non-crystalline In-Zn oxide of metal composition In:Zn = 5:1, O atom (neighbours In at 2.06 Å (which has 5 O), In at 2.07 Å (6 O), In at 2.15 Å (6 O)), pristine structure from quench run 7, 1 eV line broadening, absolute energy scale set by the measured peak of ZnO / r²SCAN with a full core hole (remark: such values missed their lab check; a learned potential made the glass) / O K-edge absorption onset at a cross section of 0.25 Mb: 531.37 eV / center of mass of the O K-edge XAS spectrum between 528 and 548 eV: 538.29 eV / oxygen K-edge absorption peak energy (1st of 3 peaks): 533.3 eV / O K-edge absorption peak energy (2nd of 3 peaks): 536.7 eV / O K-edge XANES peak position (peak 3 of 3): 540.1 eV
amorphous In-Ga oxide (In:Ga = 1:5), O atom (neighbours Ga at 1.83 Å (which has 4 O), Ga at 1.86 Å (4 O), In at 2.07 Å (5 O)), defect-free, quenched sample 6, 1 eV broadening, energy scale calibrated to ZnO's measured peak / r²SCAN with a full core hole (remark: such values missed their lab check; a learned potential made the glass) / O K-edge absorption onset at a cross section of 0.25 Mb: 532.77 eV / center of mass of the O K-edge XAS spectrum between 528 and 548 eV: 538.71 eV / oxygen K-edge absorption peak energy (1st of 4 peaks): 534.8 eV / O K-edge absorption peak energy (2nd of 4 peaks): 537.6 eV / O K-edge XANES peak position (peak 3 of 4): 540.3 eV / O K-edge XAS peak position (4th of 4 peaks): 544.2 eV
non-crystalline In-Ga oxide of metal composition In:Ga = 1:2, O atom (of a hydroxyl; neighbours Ga at 1.98 Å (which has 5 O), In at 2.16 Å (6 O), In at 2.51 Å (7 O); H at 1.002 Å; 1.0 Å from the defect) at interstitial H (charge +1; as a hydroxyl; nearest metals Ga at 2.3 Å, Ga at 2.4 Å, In at 2.5 Å, Ga at 3.0 Å and In at 3.0 Å), smeared by 1 eV, energy axis anchored to the peak position measured for ZnO / LAK with a full core hole on r²SCAN geometries (remark: such values missed their lab check; a learned potential made the glass) / O K-edge absorption onset at a cross section of 0.25 Mb: 533.63 eV / center of mass of the O K-edge XAS spectrum between 528 and 548 eV: 539.70 eV / E_peak of the O K-edge absorption (single peak): 538.6 eV
amorphous Ga-Zn oxide (Ga:Zn = 1:1), O atom (neighbours Ga at 1.80 Å (which has 4 O), Zn at 1.95 Å (4 O), Zn at 1.98 Å (4 O); 3.4 Å from the defect) at an O vacancy (charge 0; the missing O was bonded to 2 Ga and 1 Zn; nearest metals Ga at 1.5 Å, Ga at 1.7 Å, Zn at 2.5 Å, Ga at 3.5 Å and Ga at 3.8 Å), 1 eV broadening, energy scale calibrated to ZnO's measured peak / LAK with a full core hole on r²SCAN geometries (remark: such values missed their lab check; a learned potential made the glass) / O K-edge absorption onset at a cross section of 0.25 Mb: 531.83 eV / center of mass of the O K-edge XAS spectrum between 528 and 548 eV: 538.62 eV / oxygen K-edge absorption peak energy (1st of 4 peaks): 533.3 eV / O K-edge absorption peak energy (2nd of 4 peaks): 536.6 eV / O K-edge XANES peak position (peak 3 of 4): 543.5 eV / O K-edge XAS peak position (4th of 4 peaks): 546.8 eV
non-crystalline In-Ga oxide of metal composition In:Ga = 2:1, O atom (neighbours Ga at 1.90 Å (which has 5 O), Ga at 1.91 Å (4 O), In at 2.25 Å (6 O), In at 2.43 Å (6 O); 3.97 Å from the defect) at an O vacancy (charge +2; the missing O was bonded to 1 In and 2 Ga; nearest metals Ga at 2.1 Å, In at 2.4 Å, Ga at 2.6 Å, In at 3.3 Å and In at 3.3 Å), smeared by 1 eV, energy axis anchored to the peak position measured for ZnO / r²SCAN with a full core hole (remark: such values missed their lab check; a learned potential made the glass) / O K-edge absorption onset at a cross section of 0.25 Mb: 532.25 eV / center of mass of the O K-edge XAS spectrum between 528 and 548 eV: 538.75 eV / oxygen K-edge absorption peak energy (1st of 3 peaks): 533.8 eV / O K-edge absorption peak energy (2nd of 3 peaks): 537.7 eV / O K-edge XANES peak position (peak 3 of 3): 544.4 eV
reduced-density amorphous InGaZnO4 (ρ = 5.24 g cm⁻³), O atom (of a hydroxyl; neighbours In at 2.13 Å (which has 5 O), In at 2.19 Å (6 O); H at 0.987 Å; 0.99 Å from the defect) at interstitial H (charge +1; as a hydroxyl; nearest metals In at 2.6 Å, In at 2.6 Å, In at 2.9 Å, Ga at 3.1 Å and In at 3.1 Å), smeared by 1 eV, energy axis anchored to the peak position measured for ZnO / r²SCAN with half a core hole (remark: such values missed their lab check; a learned potential made the glass) / O K-edge absorption onset at a cross section of 0.25 Mb: 532.91 eV / center of mass of the O K-edge XAS spectrum between 528 and 548 eV: 539.92 eV / oxygen K-edge absorption peak energy (1st of 2 peaks): 535.6 eV / O K-edge absorption peak energy (2nd of 2 peaks): 540.0 eV
amorphous In-Zn oxide (In:Zn = 1:3), O atom (neighbours Zn at 1.98 Å (which has 4 O), Zn at 1.98 Å (4 O), In at 2.07 Å (5 O), Zn at 2.14 Å (5 O)), defect-free, quenched sample 4, 1 eV broadening, energy scale calibrated to ZnO's measured peak / r²SCAN with half a core hole (remark: such values missed their lab check; a learned potential made the glass) / O K-edge absorption onset at a cross section of 0.25 Mb: 531.63 eV / center of mass of the O K-edge XAS spectrum between 528 and 548 eV: 538.79 eV / oxygen K-edge absorption peak energy (1st of 3 peaks): 535.3 eV / O K-edge absorption peak energy (2nd of 3 peaks): 537.2 eV / O K-edge XANES peak position (peak 3 of 3): 540.4 eV
non-crystalline Ga-Zn oxide of metal composition Ga:Zn = 5:1, O atom (neighbours Ga at 1.85 Å (which has 4 O), Ga at 1.86 Å (4 O), Ga at 2.04 Å (5 O)), pristine structure from quench run 7, 1 eV line broadening, absolute energy scale set by the measured peak of ZnO / r²SCAN with half a core hole (remark: such values missed their lab check; a learned potential made the glass) / O K-edge absorption onset at a cross section of 0.25 Mb: 532.77 eV / center of mass of the O K-edge XAS spectrum between 528 and 548 eV: 539.33 eV / oxygen K-edge absorption peak energy (1st of 3 peaks): 534.7 eV / O K-edge absorption peak energy (2nd of 3 peaks): 538.3 eV / O K-edge XANES peak position (peak 3 of 3): 544.8 eV
amorphous In-Ga oxide (In:Ga = 1:1), O atom (neighbours Ga at 1.86 Å (which has 5 O), In at 2.07 Å (4 O), In at 2.16 Å (5 O); 2.78 Å from the defect) at an O vacancy (charge 0; the missing O was bonded to 3 In and 1 Ga; nearest metals Ga at 1.6 Å, In at 2.1 Å, In at 2.3 Å, In at 2.6 Å and In at 3.2 Å), 1 eV broadening, energy scale calibrated to ZnO's measured peak / r²SCAN with a full core hole (remark: such values missed their lab check; a learned potential made the glass) / O K-edge absorption onset at a cross section of 0.25 Mb: 531.53 eV / center of mass of the O K-edge XAS spectrum between 528 and 548 eV: 538.45 eV / oxygen K-edge absorption peak energy (1st of 2 peaks): 533.9 eV / O K-edge absorption peak energy (2nd of 2 peaks): 538.5 eV
non-crystalline In–Ga–Zn oxide with [In]:[Ga]:[Zn] = 2:1:1, O atom (neighbours Ga at 1.82 Å (which has 4 O), In at 2.13 Å (5 O), Zn at 2.21 Å (5 O), In at 2.45 Å (6 O)), pristine structure from quench run 5, 1 eV line broadening, absolute energy scale set by the measured peak of ZnO / r²SCAN with a full core hole (remark: such values missed their lab check; a learned potential made the glass) / O K-edge absorption onset at a cross section of 0.25 Mb: 531.75 eV / center of mass of the O K-edge XAS spectrum between 528 and 548 eV: 538.43 eV / oxygen K-edge absorption peak energy (1st of 4 peaks): 533.7 eV / O K-edge absorption peak energy (2nd of 4 peaks): 535.7 eV / O K-edge XANES peak position (peak 3 of 4): 537.8 eV / O K-edge XAS peak position (4th of 4 peaks): 543.1 eV
non-crystalline In-Zn oxide of metal composition In:Zn = 1:1, mean spectrum of 56 random O atoms, without defects, with a broadening of 1 eV, energy calibration based on the measured peak position of ZnO / r²SCAN with a full core hole (remark: such values missed their lab check; a learned potential made the glass) / O K-edge absorption onset at a cross section of 0.25 Mb: 531.57 eV / center of mass of the O K-edge XAS spectrum between 528 and 548 eV: 538.31 eV / oxygen K-edge absorption peak energy (1st of 2 peaks): 533.7 eV / O K-edge absorption peak energy (2nd of 2 peaks): 537.4 eV
non-crystalline Ga-Zn oxide of metal composition Ga:Zn = 1:2, O atom (neighbours Ga at 1.81 Å (which has 4 O), Zn at 1.88 Å (4 O), Zn at 2.06 Å (5 O)), quenched structure 6 without defects, reorganized into a lower-energy form, spectrum broadened by 1 eV, energy scale aligned using the measured ZnO peak / r²SCAN with a full core hole (remark: such values missed their lab check; a learned potential made the glass) / O K-edge absorption onset at a cross section of 0.25 Mb: 531.98 eV / center of mass of the O K-edge XAS spectrum between 528 and 548 eV: 538.75 eV / oxygen K-edge absorption peak energy (1st of 4 peaks): 534.4 eV / O K-edge absorption peak energy (2nd of 4 peaks): 537.0 eV / O K-edge XANES peak position (peak 3 of 4): 540.9 eV / O K-edge XAS peak position (4th of 4 peaks): 543.9 eV
non-crystalline Ga-Zn oxide of metal composition Ga:Zn = 1:5, O atom (of a hydroxyl; neighbours Zn at 2.00 Å (which has 4 O), Zn at 2.11 Å (4 O), Zn at 2.14 Å (4 O); H at 0.972 Å; 0.97 Å from the defect) at interstitial H (charge +1; as a hydroxyl; nearest metals Zn at 2.4 Å, Zn at 2.5 Å, Zn at 2.5 Å, Zn at 2.6 Å and Zn at 2.6 Å), smeared by 1 eV, energy axis anchored to the peak position measured for ZnO / r²SCAN with half a core hole (remark: such values missed their lab check; a learned potential made the glass) / O K-edge absorption onset at a cross section of 0.25 Mb: 533.93 eV / center of mass of the O K-edge XAS spectrum between 528 and 548 eV: 540.00 eV / oxygen K-edge absorption peak energy (1st of 2 peaks): 536.7 eV / O K-edge absorption peak energy (2nd of 2 peaks): 539.1 eV
amorphous In-Ga-Zn oxide (In:Ga:Zn = 3:2:1), O atom (neighbours In at 2.04 Å (which has 5 O), In at 2.07 Å (4 O), In at 2.25 Å (4 O); 3.54 Å from the defect) at an O vacancy (charge 0; the missing O was bonded to 2 In and 1 Ga; nearest metals In at 1.8 Å, In at 2.3 Å, Ga at 2.6 Å, Ga at 3.0 Å and Ga at 3.3 Å), 1 eV broadening, energy scale calibrated to ZnO's measured peak / r²SCAN with a full core hole (remark: such values missed their lab check; a learned potential made the glass; it may ionize in a larger cell) / O K-edge absorption onset at a cross section of 0.25 Mb: 530.49 eV / center of mass of the O K-edge XAS spectrum between 528 and 548 eV: 538.16 eV / oxygen K-edge absorption peak energy (1st of 4 peaks): 532.0 eV / O K-edge absorption peak energy (2nd of 4 peaks): 536.8 eV / O K-edge XANES peak position (peak 3 of 4): 544.2 eV / O K-edge XAS peak position (4th of 4 peaks): 546.8 eV
non-crystalline In-Zn oxide of metal composition In:Zn = 1:2, O atom (neighbours Zn at 1.93 Å (which has 4 O), Zn at 1.96 Å (4 O), In at 2.17 Å (6 O), In at 2.35 Å (6 O)), pristine structure from quench run 3, 1 eV line broadening, absolute energy scale set by the measured peak of ZnO / LAK with a full core hole on r²SCAN geometries (remark: such values missed their lab check; a learned potential made the glass) / O K-edge absorption onset at a cross section of 0.25 Mb: 531.44 eV / center of mass of the O K-edge XAS spectrum between 528 and 548 eV: 538.54 eV / oxygen K-edge absorption peak energy (1st of 4 peaks): 533.5 eV / O K-edge absorption peak energy (2nd of 4 peaks): 536.6 eV / O K-edge XANES peak position (peak 3 of 4): 538.4 eV / O K-edge XAS peak position (4th of 4 peaks): 543.5 eV
non-crystalline In–Ga–Zn oxide with [In]:[Ga]:[Zn] = 1:1:2, O atom (neighbours Ga at 1.85 Å (which has 4 O), Ga at 1.87 Å (4 O), Zn at 1.89 Å (4 O); 3.71 Å from the defect) at an O vacancy (charge 0; the missing O was bonded to 2 Ga and 1 Zn; nearest metals Zn at 1.5 Å, Ga at 1.8 Å, Ga at 2.1 Å, Zn at 3.1 Å and Zn at 3.3 Å), smeared by 1 eV, energy axis anchored to the peak position measured for ZnO / LAK with a full core hole on r²SCAN geometries (remark: such values missed their lab check; a learned potential made the glass; includes a lasting rearrangement of the glass) / O K-edge absorption onset at a cross section of 0.25 Mb: 532.65 eV / center of mass of the O K-edge XAS spectrum between 528 and 548 eV: 538.92 eV / oxygen K-edge absorption peak energy (1st of 3 peaks): 535.5 eV / O K-edge absorption peak energy (2nd of 3 peaks): 537.3 eV / O K-edge XANES peak position (peak 3 of 3): 543.4 eV